First-principles data

## loss of F⁻ from C6F14 on gas-phase electron attachment to leave neutral CF3CFCF2CF2CF2CF3, parent molecule: perfluorohexane
r2SCAN-D4//ωB97X-D3(BJ) results
remark: not checked against measurements
thermochemical reaction threshold ΔE(0 K): 1.45 eV

## the gas-phase reaction GeHBr3 → GeHBr2 + Br
r2SCAN-D4//PBE0-D3(BJ) results
bond dissociation enthalpy at 298 K: 310.6 kJ mol⁻¹

## monatomic Cl adsorbate on a slab of Ru(0001) with H filling every fcc hollow, coverage of 0.99 nm⁻²
vdW-DF2 results
shortest interfacial Cl-Ru bond, adsorbate Cl to substrate Ru: 2.65 Å

## dissociation step *CH3N(CH2)CH2CHN(CH2)CH3 → *CH3NCH2CHN(CH2)CH3 + *CH2 on the (100) facet of CoSi terminated by both Co and Si
harmonic transition-state theory on r2SCAN+rVV10//rev-vdW-DF2 results
remark: the same calculation in rev-vdW-DF2 missed its lab check on barriers; the slab's lower magnetic state isn't used
log10 of the forward rate coefficient in s⁻¹ at 200 °C: 1.6
log10 of the forward rate coefficient in s⁻¹ at 300 °C: 3.7
log10 of the forward rate coefficient in s⁻¹ at 400 °C: 5.2
log10 of the backward rate constant in site⁻¹ s⁻¹ at 300 °C and unit coverages: 0.1

## H_i near the a-HfO2/1L-MoS2 interface, 0.3 Å into the monolayer MoS2 from interface 1, bonded to 1 O at charge +1, bonded to 1 Hf at charge -1
HSE06+D3(BJ) results
remark: one site in one model
total spin magnetisation in charge state +1: 0.00 μ_B
nearest-neighbor distance of the H atom, to O, charge state +1: 0.968 Å
q_IAO(H), charge state +1: 0.34 e

## hydroxylated α-Al2O3(0001), with 15.3 bridging OH per nm², ordered monolayer of the silanetriol C6H8O3Si (O-H* + R-Si(OH)3 → O-Si(OH)2R* + H2O, R = phenyl), 5.11 molecules per nm², 2 per cell
rev-vdW-DF2 results
remark: this kind of calculation missed its lab check; such tilts were far too large; the silanes aren't cross-linked
average chain tilt angle with respect to the surface normal: 13 degrees

## initial intermediate in the rupture of the Si-N bond of Si(NHSiH3)(NH2)2-NH2, a molecular model of silicon nitride, by the OH⁻ anion in water, 3 further explicit waters, etchant at 1 mol/L, associative path; at this point: adduct
B3LYP-D4/C-PCM results
distance between the central Si and the leaving N: 1.782 Å
Si-O bond length (entering group): 1.825 Å
angle between the newly formed bond and the leaving-group bond: 87 degrees

## two-atom system of uncharged Y and Nb in free space, ΔE = E_pair − ΣE_atom, lowest electronic state identified
scalar-relativistic CCSD(T) results
remark: not checked against measurements
interatomic potential at 0.9 Å: 312.5 eV
interatomic potential at 1 Å: 198.8 eV
interatomic potential at 1.1 Å: 126.1 eV
interatomic potential at 1.2 Å: 80.51 eV
interatomic potential at 1.3 Å: 51.13 eV
interatomic potential at 1.4 Å: 31.61 eV

## La2Pd2In in P4/mbm, r2SCAN structure
r2SCAN with spin–orbit coupling + Boltzmann transport with a constant relaxation time results
remark: the same calculation in r2SCAN missed its lab check on Hall coefficients for a constant mean free path; the mean Hall coefficient's sign depends on the scattering that is assumed
normal Hall coefficient at 295 K (low field along a, negative for n-type conduction): -1.48 ×10⁻¹⁰ m³/C
low-field ordinary Hall coefficient RH at 295 K for B ∥ c: -0.931 ×10⁻¹⁰ m³/C
directionally averaged low-field Hall coefficient R0 at T = 295 K: -1.29 ×10⁻¹⁰ m³/C

## gaseous TaCl2I, name: dichloroiodotantalum
ωB97M-V//ωB97X-D3(BJ) results
remark: a ground state's spin is unsure
Ta 5d weight in the hole orbital created by vertical ionization: 73 %
I 5p weight in the hole orbital created by vertical ionization: 18 %
Cl 3p weight in the hole orbital created by vertical ionization: 5 %
hole-orbital RMS radius (vertical ionisation): 1.7 Å

## decomposition of surface-bound SiH3SiH2SiH2 to surface-bound SiH3SiH2 and SiH2 on silicon-terminated CoSi2(111)
harmonic transition-state theory on rev-vdW-DF2 results
remark: this method missed its lab check on barriers; a pose with a barely broken bond is lower
log10 of the forward rate coefficient in s⁻¹ at 200 °C: 9.8
log10 of the forward rate coefficient in s⁻¹ at 300 °C: 10.2
log10 of the forward rate coefficient in s⁻¹ at 400 °C: 10.5

## reaction Ni(tmeda)Cl2* + SiCl3* → Ni(tmeda)Cl* + SiCl4* on Si-terminated NiSi2(111), tmeda: tetramethylethylenediamine
RPBE//rev-vdW-DF2 results
remark: close to its periodic image, so may depend on the cell's size; the path may rise further; only an estimate, as no saddle converged
activation barrier with respect to the separately adsorbed reactants: 0.94 eV

## vacant O site near the interface of the HfO2/SiO2 stack on the (001) face of Si, 1.6 Å into the amorphous SiO2 from interface 2, the first interface of SiO2 with HfO2, at a site bonded to 2 Si
r2SCAN results
remark: one site in one model; shallow levels aren't counted
thermodynamically stable charge state across the entire band gap of Si: 0.00 e

## a-SiO2 with a surface Si-CH3 concentration of 4.1 × 10¹⁴ cm⁻², etch step (*O)2Si(CH3)2 + HCl(g) → (*O)2SiCl(CH3) + CH4(g) (HCl replacing CH3), 1.45 nm² slab cell, reaction at the Si with starting bonds of 1.64 and 1.65 Å to O and 1.84 and 1.85 Å to C, of which the 1.84 Å one is cleaved
r2SCAN+rVV10 results
remark: one patch of a glass that a learned potential made; one site of one small amorphous model
zero-point energy term ΔZPE in the reaction barrier from the adsorbed state: 0.05 eV
zero-point energy difference, transition state minus isolated reactants: 0.09 eV
zero-point energy correction to the adsorption energy prior to reaction: 0.04 eV

## polar orthorhombic ZrO2 (space group 29) with cation-site Y at 6.25% and compensating O vacancies on 1.56% of the O sublattice, (001) epitaxial film, biaxial strain of -2%, alloy modelled by one Zr30Y2O63 SQS, spatially uniform switching where the spacer layers turn polar and the polar layers turn into spacers
r2SCAN+rVV10 results
remark: this method missed its lab check; real films switch at far lower fields
forward intrinsic coercive field (maximum-slope estimate from the switching path): 8.2 MV/cm
Ec,int from the path's maximum slope, backward direction: 6.1 MV/cm

## dissociation step *CH3N(CH)CH → *CH3NCH + *CH on the (110) facet of IrAl terminated by both Al and Ir
harmonic transition-state theory on optB88-vdW//rev-vdW-DF2 results
remark: the same calculation in rev-vdW-DF2 missed its lab check on barriers
log10 of the forward rate coefficient in s⁻¹ at 200 °C: -2.4
log10 of the forward rate coefficient in s⁻¹ at 300 °C: 0.3
log10 of the forward rate coefficient in s⁻¹ at 400 °C: 2.1
log10 of the backward rate constant in site⁻¹ s⁻¹ at 300 °C and unit coverages: 3.1